Computed values

Compound	Space group	Case	Theory	Remark	Result
PdNiSi2	P4/mmm	on the lattice of PdNiGa2	vdW-DF-cx	-	calculated E_g 0.00 eV
Sc₂PtPd	P4/mmm	-	HSE06	-	Debye characteristic temperature from elastic data 268.5 K
Sn4Zn2S3Se3	P3m1	-	r²SCAN	-	hole effective mass (harmonic mean over directions) 0.390 mₑ
ordered In₀.₈Ga₀.₂Sb	R3m	-	GGA-PBEsol	-	E_form -0.07 eV per atom
rocksalt MgSe	Fm3̄m	-	vdW-DF3-opt1	-	average volume per atom 20.1 Å3/atom
BaRu₂Sb₂	I4/mmm	-	GGA-PBEsol	-	average volume per atom 23.4 Å3/atom
CsBiO₂	C2/c	-	GGA-PBEsol	-	average volume per atom 23.9 Å3/atom
Sc₂Ni₂Si	Immm	-	MS1	-	average volume per atom 15.4 Å3/atom
ordered GaTe₀.₇₅Se₀.₂₅	Pm	+3% shear strain between [100] and [010]	r2SCAN+D3(BJ)	-	calculated E_g 0.67 eV
CaZr2Pd2	I4/mmm	-	HISS	-	calculated E_g 0.00 eV
Pt3Mg2Cu	P-3m1	-	GGA-PBEsol	-	single-crystal elastic constant C33 285.2 GPa; single-crystal elastic constant C44 55.70 GPa; ν_H 0.349; longitudinal sound velocity v_l (polycrystalline) 4.247 km/s; polycrystalline transverse sound velocity 2.047 km/s; Debye characteristic temperature from elastic data 278.3 K
MgCu₂ZnGa₂	P3̄m1	on the lattice of MgIr2ZnGa2	BEEF-vdW	-	calculated E_g 0.00 eV
NaLaHf₂O₆	R3	-	HSE06	-	conduction-band effective mass 1.58 mₑ
Mg₂Cd₂SSe₃	P3m1	+1% biaxial strain in the (11-20) plane	DD-r2SCANH	-	calculated E_g 2.84 eV
Be5Hf	P6/mmm	-	GGA-PBEsol	-	average volume per atom 10.0 Å3/atom
AgCu	Pm-3m	-	PBEsol+SOC	-	average volume per atom 14.0 Å3/atom
SrH₂PbO₂BrCl	Cm	+2% uniaxial strain along [100]	r²SCAN	-	calculated smallest direct gap 3.771 eV
PbGeSn₂S₃Se	Pm	-	LDA	-	average volume per atom 23.4 Å3/atom
VSi₂	Fddd	-	GGA-PBEsol	without LO-TO splitting	maximum zone-center phonon frequency (no LO-TO splitting) 479 cm^-1
Au4SnSiS6	Cm	-	r2SCAN+SOC	doubtful	conduction-band effective mass 0.76 mₑ
In2Ga2Al3P7	R3m	-	PET-OMat-S (machine-learned potential)	-	lowest optical phonon frequency at Γ (imaginary shown as negative) 38.99 cm^-1; orientation-averaged phonon thermal conductivity at 300 K 27.38 W m⁻¹ K⁻¹; in-plane (⊥ c) lattice thermal conductivity at 300 K 33.71 W m⁻¹ K⁻¹; phonon thermal conductivity along the c-axis at 300 K 14.72 W m⁻¹ K⁻¹; lattice thermal conductivity (κ_xx + κ_yy + κ_zz)/3 at 300 K with one isotope per element 27.84 W m⁻¹ K⁻¹
ordered Ge₀.₂₅Si₀.₇₅C	P4̄m2	+3% uniaxial strain along [001], other dimensions held	r²SCAN	-	lowest optical phonon frequency at Γ (imaginary shown as negative) 209.3 cm^-1; ⟨ε_∞⟩ 6.885; long-wavelength refractive index n_∞ averaged over polarisation directions 2.624
Cs2GaScO4	P2/m	-	LDA	-	conduction-band effective mass 0.43 mₑ
AuGeAs	R3m	on the lattice of AuSiAs	HSE06	-	calculated E_g 0.88 eV
SbB₃As₄	P4̄m2	-	BEEF-vdW	without LO-TO splitting	maximum zone-center phonon frequency (no LO-TO splitting) 702 cm^-1
LuAgZn₂	R3̄m	on the lattice of LaAgZn2	HISS+SOC	-	density of states within about 0.2 eV of the Fermi energy 0.619 states/eV per atom; average Fermi velocity 6.448 10⁵ m/s
HgSnSe	Cmme	-	r²SCAN	-	maximum first-shell bond length around mercury 3.629 Å
Li₂BaSiO₄	I4̄2m	-	r²SCAN	without LO-TO splitting	maximum zone-center phonon frequency (no LO-TO splitting) 864 cm^-1
BaLi₂AgZn	I4mm	-	GGA-PBEsol	-	E_form -0.12 eV per atom
ScIrPtSn	I-4m2	-	LDA	-	density of states within about 0.2 eV of the Fermi energy 0.259 states/eV per atom; average Fermi velocity 3.155 10⁵ m/s
GaAl₂N₃	Cc	-	GGA-PBEsol	without LO-TO splitting	maximum zone-center phonon frequency (no LO-TO splitting) 714 cm^-1
Hf₂SnSe₄Te₂	P3m1	-	LDA	-	calculated E_g 0.00 eV